Computed values

Y6CoO12 (space group R-3, No. 148), in the unit cell of Sc6CoO12 by SevenNet-l3i5 (machine-learned potential) => lowest optical phonon at the zone centre (negative if imaginary) 104.2 cm⁻¹
MgBe2P2 (space group P-3m1, No. 164) by r2SCAN meta-GGA => lowest optical phonon at the zone centre (negative if imaginary) 172.4 cm⁻¹, mean lattice thermal conductivity at 300 K 13.77 W/(m K), lattice thermal conductivity across the c axis at 300 K 15.05 W/(m K), lattice thermal conductivity along the c axis at 300 K 11.20 W/(m K), mean lattice thermal conductivity at 300 K with a single isotope of each element 14.20 W/(m K)
AlGeP (space group P3m1, No. 156) by PET-MAD-S 1.6 (machine-learned potential) => lowest optical phonon at the zone centre (negative if imaginary) 72.55 cm⁻¹, mean lattice thermal conductivity at 300 K 40.53 W/(m K), lattice thermal conductivity across the c axis at 300 K 47.98 W/(m K), lattice thermal conductivity along the c axis at 300 K 25.64 W/(m K), mean lattice thermal conductivity at 300 K with a single isotope of each element 43.52 W/(m K)
Ag2CuSiTe4 (space group I-42m, No. 121), under uniaxial strain of +3% in the [001] direction, other dimensions fixed by DFT (PBEsol) => lowest optical phonon at the zone centre (negative if imaginary) 49.09 cm⁻¹
ZrMo2SiC4 (space group P3m1), +1% biaxial strain in the (10-10) plane by PET-OMat-S (machine-learned potential) => lowest optical phonon at the zone centre (negative if imaginary) 88.06 cm⁻¹
Ir2NiPt2 (space group R-3m) by PET-OMat-S (machine-learned potential) => lowest optical phonon at the zone centre (negative if imaginary) 55.85 cm⁻¹
Ir2AuZn3 (space group Cmmm, No. 65) by DFT (PBEsol) => lowest optical phonon at the zone centre (negative if imaginary) 63.63 cm⁻¹
LaPtAs (space group P-6m2, No. 187) by DFT (PBEsol) => lowest optical phonon at the zone centre (negative if imaginary) -31.28 cm⁻¹
Bi2OS2 (space group P4/nmm, No. 129), +3% (001) biaxial strain, out-of-plane dimension fixed by rVV10 => lowest optical phonon at the zone centre (negative if imaginary) -87.85 cm⁻¹
Sc2ZnIn (space group P4/mmm, No. 123), +2.25% shear deformation between [100] and [001] by SevenNet-l3i5 (machine-learned potential) => lowest optical phonon at the zone centre (negative if imaginary) 78.52 cm⁻¹
IrGe2 (space group I4/mcm, No. 140) by PET-OMat-S (machine-learned potential) => lowest optical phonon at the zone centre (negative if imaginary) 54.39 cm⁻¹
InGaTe3 (space group Cmc21), +4.5% uniaxial strain along [100], other dimensions held by PET-MAD-S 1.6+D3(BJ) (machine-learned potential) => lowest optical phonon at the zone centre (negative if imaginary) 17.76 cm⁻¹
Ti2TaMo3 (space group Cmmm, No. 65), +2% [100] uniaxial strain by r2SCAN meta-GGA => lowest optical phonon at the zone centre (negative if imaginary) 120.3 cm⁻¹
Cd5HgSSe5 (space group R3, No. 146) by r2SCAN meta-GGA => lowest optical phonon at the zone centre (negative if imaginary) 29.22 cm⁻¹
Mn2CoGe (space group F-43m, No. 216), +0.75% [001] uniaxial strain by DFT (PBEsol) (remark: doubtful) => lowest optical phonon at the zone centre (negative if imaginary) 215.4 cm⁻¹
Cd3ZnS2Te2 (space group P3m1, No. 156), under 3 GPa by DFT (PBEsol) => lowest optical phonon at the zone centre (negative if imaginary) 17.79 cm⁻¹